Computed values

ωB97M-V/SMD//B3LYP-D4 with 12 explicit outer waters predicts that Ti(OH)4(H2O)2 + C4H6O4 = Ti(C4H5O4)(OH)3(H2O) + 2 H2O (aqueous) (ligand, in any protonation state: succinate) (remark: not checked against measurements, and ωB97M-V/SMD's mean absolute error on binding constants is 1.8 log units) has a log_10 K (25 °C) of 6.2 and a Δ_rG° at 25 °C of -35.3 kJ/mol. r²SCAN ΔSCF on r²SCAN+rVV10 geometries gives a surface Zr atom (bonded to 6 O, and to 2 O of the adsorbate; 1.1 Å below the adsorbate-free surface's top heavy atom) beside reacted acetylacetone (enol) (split into C5H7O2 (on Zr) and H (on O)) on hydroxylated (-111) face of monoclinic-phase ZrO2 bearing 4.5 bridging OH groups per square nanometer (surface coverage 0.75 nm⁻²) (remark: its lab check passed, but had no case like this; other products may be lower; less sure for a transition metal in a compound) a Zr 3d5/2 chemical shift referenced to the substrate's own Zr 3d5/2 line of 0.45 eV, a ΔBE_initial(Zr 3d5/2) vs. substrate peak of 0.43 eV and a final-state component of the Zr 3d5/2 CLS (referenced to the substrate line) of 0.02 eV. DFT-HSE06 predicts that Fe on the Ga site (FeGa) in hexagonal GaN (charge -1, spin 2, about Cs symmetry, nucleus: Ga with 4 N at 1.90 to 1.97 Å, 3.18 Å from the atom with the most spin) has a C_Q(⁶⁹Ga) of -12.8 MHz, a η of 0.25, an integrated spin magnetization in the atom's Voronoi volume of 0.006 electrons, a spin-up minus spin-down s occupation in the atom's PAW sphere of 0.002 electrons, a p-orbital spin population in the atom's PAW sphere of 0.003 electrons and a d-projected spin magnetization within the atom's PAW sphere of 0.002 electrons. transition-state theory on HSE06-D3(BJ)//r²SCAN+rVV10 gives the reaction [C7H17NO2Si]H* + Hf(NMe2)4 → [C7H17NO2Si]Hf(NMe2)3* + HNMe2 (Hf(NMe2)4 = tetrakis(dimethylamido)hafnium) at a full inhibitor layer of (3-aminopropyl)triethoxysilane (bound by APTES + H* → SiC7H18NO2* + C2H6O; 1.4 per nm²), less one molecule per cell, on amorphous SiO2 surface bearing 4.1 OH groups per nm² (10 Pa gas pressure, 1.45 nm² cell) (remark: not checked against measurements; one patch of a glass that a learned potential made; other bonds change too; the slab has a lower form; with estimated vibrations) a log10(r_net / s⁻¹) per site at 150 °C, competing reactions neglected of -2.9, a log10(r_net / s⁻¹) per site at 250 °C, competing reactions neglected of -3.4 and a log10(r_net / s⁻¹) per site at 350 °C, competing reactions neglected of -3.7. r²SCAN+rVV10 predicts that one Ni atom on suspended single-layer 1T-HfSe2 with a closest-spaced pair of V_Se, one per face (as-landed position, N_sheet = 46 with PBC) (remark: the spin state depends on the k-mesh) has an absolute HOMO level on the vacuum scale, atom side of -4.95 eV and an E_LUMO − E_vac (atom side) of -4.82 eV. LAK on r²SCAN geometries gives an O atom (bonded to 1 In, 1 Ga and 1 Zn; 2.80 Å from the defect) at an O vacancy holding two H (charge 0; as two H on metals; the missing O was bonded to 2 In, 1 Ga and 1 Zn; nearest metals In at 2.1 Å, Zn at 2.2 Å, Ga at 2.3 Å, In at 2.6 Å and Zn at 3.0 Å) in amorphous InGaZnO4 (remark: such values missed their lab check; a learned potential made the glass) a ¹⁷O C_Q of 4.33 MHz. ωB97M(2) with measured sublimation enthalpies and rev-vdW-DF2's formation energy of the solid gives the reaction Ni(EtCp)2(g) + 3 AlH(CH3)2(g) → NiAl(s) + 2 Al(CH3)3(g) + 2 cyclo[C(CHCH3)CHCHCHCH](g) + 5/2 H2(g) (remark: the same calculation in ωB97M-V missed its lab check) a 298 K reaction enthalpy of -0.06 eV. DFT-HSE06 predicts that Mg on Hf's site in monoclinic HfO2 [P21/c] (charge -1, spin 1/2, about C1 symmetry, nucleus: O with 2 Hf at 1.98 to 2.00 Å and 1 Mg at 2.13 Å, 2.77 Å from the atom with the most spin) (remark: this charge is never the stable one) has a p-orbital spin population in the atom's PAW sphere of 0.019 electrons. r²SCAN+rVV10//rev-vdW-DF2 gives Pt(CH3)Cp adsorbed on Si-terminated PtSi(011) (axes b < a < c) (remark: the same calculation in rev-vdW-DF2 missed its lab check; the surface itself rearranges) a formation energy referenced to solid Pt and gas-phase CH4 and H2 of 5.98 eV. HSE06 (partly with r²SCAN force constants) + T-matrix and Boltzmann transport predicts that P on the N site (PN) in wurtzite AlN [P63mc] (neutral, defect concentration 1 × 10²⁰ cm⁻³) (remark: the same calculation in r2SCAN missed its lab check) has an avg. phonon-defect scattering rate (ΔIFC only, f = 2 THz) of 0.23 ns⁻¹, an avg. phonon-defect scattering rate (ΔIFC only, f = 3 THz) of 1.5 ns⁻¹, an avg. phonon-defect scattering rate (ΔIFC only, f = 4 THz) of 6.4 ns⁻¹, an avg. phonon-defect scattering rate (ΔIFC only, f = 6 THz) of 120 ns⁻¹, an avg. phonon-defect scattering rate (ΔIFC only, f = 8 THz) of 94 ns⁻¹ and an avg. phonon-defect scattering rate (ΔIFC only, f = 12 THz) of 68 ns⁻¹. DFT-r2SCAN predicts that interstitial O in amorphous In-Ga-Zn-O with an In:Ga:Zn atomic ratio of 2:1:1 (at a site where it rests at charge 0 as a peroxide ion, with O bonded to In at 2.25 Å, In at 2.34 Å, and O bonded to In at 2.23 Å, In at 2.29 Å, In at 2.30 Å, Fermi level at the conduction band minimum, against ½O2) (remark: a learned potential made the glass; not checked against measurements, and a related check on crystals missed; one site in one model) has an energy of formation for charge state 0 of 0.56 eV and an energy of formation for charge state -2 of -0.55 eV. DFT (LDA) predicts that polar orthorhombic (Pca21) Hf0.5Zr0.5O2 with La on 3.12% of the cation sites, Sc on 3.12% of the cation sites and compensating vacancies on 1.56% of the O sites (stress-free, one quasi-random Hf15Zr15LaScO63 cell, uniform polarization reversal through the tetragonal structure) (remark: not checked against measurements; the tetragonal structure is distorted) has a ΔE_sw (switching barrier) of 51.6 meV per formula unit, a relative energy of the reversed state (initial state = 0, dopants not redistributed) of 25.2 meV per formula unit and a switched charge density along c divided by two (P_s) of 50.9 μC/cm². ωB97M-V/SMD//B3LYP-D4 gives the first transition state in the aqueous cleavage of the Si-N bond of Si(OH)3-N(SiH3)2 (a cluster model of silicon nitride) by HF with acetic acid (3 further explicit waters, etchant at 1 mol/L, its parts already together, associative path; at this point: Si-F forms) a Wiberg bond index of the Si–N bond to the leaving group of 0.75, an IAO charge on the central Si atom of 1.86 e, a partial charge on the leaving nitrogen from intrinsic atomic orbital analysis of -1.33 e and a Wiberg bond index of the forming Si–F bond of 0.17. ωB97M(2)//PBE0-D3(BJ) gives the gas-phase reaction Te(OMe)2 → Te(OMe) + OMe (remark: not checked against measurements) a reaction enthalpy for bond cleavage at 298 K of 239.1 kJ/mol. DFT-r2SCAN gives rock-salt SnAs [Fm-3m] (remark: not checked against measurements) a relative Fermi surface area of closed electron-like pockets of 100 %. rev-vdW-DF2 predicts that CH3N* on Si-terminated NbSi2(10-12) has a minimum bond length from adsorbed-species nitrogen to surface silicon of 1.80 Å, a minimum bond length from adsorbed-species nitrogen to surface niobium of 2.31 Å, an intramolecular C–H bond length of the adsorbed species of 1.10 Å and an intramolecular C–N bond length of the adsorbed species of 1.49 Å. PBE0-D3(BJ)//ωB97X-D3(BJ) gives ion-pair production in the gas phase (e + RuF2(CO) → RuF(CO)⁺ + F⁻ + e) (remark: not checked against measurements; a ground state's spin is unsure) a 0 K thermochemical limit for the reaction of 9.73 eV. r²SCAN-D4//PBE0-D3(BJ) gives the gas-phase reaction SiH2(C2H4) → SiH2 + C2H4 (remark: not checked against measurements) a reaction enthalpy for bond cleavage at 298 K of 220.8 kJ/mol. r²SCAN+rVV10 predicts that the reaction C3H7Cl2Si* + H2 → C3H8Cl2Si + H* at a full inhibitor layer of trichloro(propyl)silane (bound by Si(nPr)Cl3 + H* → SiC3H7Cl2* + HCl; 2.7 per nm²) on amorphous Al2O3 surface bearing 7.2 OH groups per nm² (lateral cell area: 1.11 nm²) (remark: this method missed its lab check on layers' densities and losses; one patch of a glass that a learned potential made; other bonds change too; the slab has a lower form) has a reaction energy to the adsorbed products, relative to the separated reactants of 1.29 eV, an overall reaction energy, separated reactants to separated products of 2.14 eV and a desorption energy of the gaseous by-product of 0.85 eV. r²SCAN ΔSCF on r²SCAN+rVV10 geometries predicts that a surface Al atom (bonded to 6 Ru and 3 Al, and to Mo of the adsorbate; 0.2 Å below the adsorbate-free surface's top heavy atom) beside intact adsorbed MoOCl4 on bare RuAl(110) surface (surface coverage 1.00 nm⁻²) (remark: its lab check passed, but had no case like this; at best metastable, as a reacted form is lower) has an Al 2p3/2 chemical shift referenced to the substrate's own Al 2p3/2 line of 0.08 eV, a ΔBE_initial(Al 2p3/2) vs. substrate peak of 0.26 eV and a final-state component of the Al 2p3/2 CLS (referenced to the substrate line) of -0.18 eV. DFT-r2SCAN gives a Ga atom (bonded to 6 O; 3.82 Å from the defect) at an O vacancy holding one H (charge +1; as H on metal; the missing O was bonded to 2 In and 1 Ga; nearest metals Ga at 1.9 Å, In at 2.2 Å, In at 2.4 Å, Ga at 3.0 Å and Ga at 3.4 Å) in amorphous In-Ga oxide (In:Ga = 1:2) (remark: not checked against measurements; a learned potential made the glass; without the cell's charged background, about 0.2 eV higher per unit of positive charge; with the core hole its sign may differ) an initial-state Ga 1s binding energy relative to the average for gallium in the defect-free film of -0.06 eV and an initial-state chemical shift of the Ga 1s XPS binding energy from the same atom's defect-free value of 0.35 eV. CCSD(T)//ωB97X-D3(BJ) gives the gas-phase ion-pair formation e⁻ + SeHPh → SePh⁺ + H⁻ + e⁻ (remark: not checked against measurements) a 0 K thermochemical limit for the reaction of 10.66 eV. DFT-r2SCAN gives a Ga atom (bonded to 4 O; 2.46 Å from the defect) at interstitial H (charge -1; as a hydroxyl; nearest metals Zn at 2.4 Å, Ga at 2.5 Å, In at 2.6 Å, In at 2.7 Å and In at 2.8 Å) in amorphous InGaZnO_x (In/Ga/Zn molar ratio 5/1/3) (remark: such values missed their lab check; a learned potential made the glass; metals trap two of the electrons, and in HSE06 such forms are almost never as stable as charge +1) a ⁷¹Ga C_Q of 21.1 MHz and a quadrupole asymmetry parameter η of 0.51. rev-vdW-DF2 gives the reaction Al(acac)* → Al* + acac* on Cu(111) (acac: acetylacetonate) a length of the breaking Al-O bond in the transition state of 3.03 Å, a ν‡ (magnitude of the imaginary frequency, fixed slab) of 13 1/cm, a net charge on the adsorbate at the saddle point (Bader partitioning) of 0.04 e and a ZPE correction to the forward barrier of -0.06 eV. DFT-HSE06 gives wurtzite GaN with Sc on 50% of the cation sites (stress-free, one quasi-random Ga24Sc24N48 cell) (remark: not checked against measurements) an ε_11^S (static, ⊥ c) of 10.67 and a κ_33 (static, fixed strain) of 14.69. detailed balance with unit sticking on r²SCAN+rVV10//rev-vdW-DF2 gives Ti(N(CH3)2)4 adsorbed on Si-terminated C54-TiSi2(111) (remark: the same calculation in rev-vdW-DF2 missed its lab check on binding energies) a log₁₀ of the desorption rate coefficient in s⁻¹ at 200 °C of 2.3, a log₁₀ of the desorption rate coefficient in s⁻¹ at 300 °C of 5.8 and a log₁₀ of the desorption rate coefficient in s⁻¹ at 400 °C of 8.2. r²SCAN with HSE06 band edges gives As on the O site (AsO) in ordered Hf0.5Zr0.5O2 [P-1] (ordered alloy, Wyckoff 2i, site environment 1 Hf + 2 Zr + 1 O, d_avg = 2.20 Å) (remark: such peaks were too low in GaN; this method missed its lab check on levels) a PL peak position for radiative hole capture by the -1 charge state of 2.40 eV. PBEsol ΔSCF on r²SCAN+rVV10 geometries predicts that an Al atom (bonded to 3 Cl, and to O of the surface) of intact adsorbed AlCl3 on Ru(0001), with a quarter layer of O in hcp hollows (2×2) (coverage 0.99 per nm²) (remark: not checked against measurements) has an aluminum 2p3/2 core-electron binding energy shift (ΔCEBE) from Al bonded to 3 Cl in gaseous AlCl3, after addition of the work function of the surface without adsorbate of -2.94 eV. binary-encounter-Bethe (BEB) theory on Hartree-Fock orbitals with an ωB97M-V threshold predicts that gaseous GeCl3(dmae) (name: trichloro(2-dimethylaminoethoxy)germane) (remark: not checked against measurements) has a total electron impact ionisation cross-section at 12 eV of 0.321 Å², a total electron impact ionisation cross-section at 15 eV of 2.42 Å², a total electron impact ionisation cross-section at 20 eV of 7.65 Å², a total electron impact ionisation cross-section at 30 eV of 15.8 Å², a total electron impact ionisation cross-section at 50 eV of 22.9 Å² and a total electron impact ionisation cross-section at 70 eV of 24.7 Å². rev-vdW-DF2 gives the carbon-depositing step CH3C(CH2)NC* → CH3C(CH2)N* + C* on mixed nickel/silicon-terminated NiSi(111) (remark: this method missed its lab check; the surface itself rearranges; the barrier may be far too high, as the path may not begin at the reactant's lowest pose) an activation energy from the adsorbed reactant of 1.40 eV. LAK on r²SCAN+rVV10 geometries predicts that 2H-MoSe2 (P63/mmc) with As on 1% of the Se sites (3.2×10²⁰ cm⁻³) (bulk layered crystal, periodic array of neutral dopants, at the undoped r2SCAN+rVV10 lattice, no spin-orbit coupling) (remark: not checked against measurements) has a distance of E_F below the VB edge (undoped host, equal number of holes, jellium countercharge) of 0.182 eV. ωB97M-V/SMD//B3LYP-D4 predicts that the second transition state in the aqueous cleavage of the Ge-Ge bond of GeH2(OH)-GeH3 (a cluster model of germanium) by HF2⁻ (3 further explicit waters, etchant at 1 mol/L, direct path with no adduct; at this point: H transfer) has an IAO charge on the central Ge atom of 1.22 e and a partial charge on the leaving germanium from intrinsic atomic orbital analysis of -0.18 e.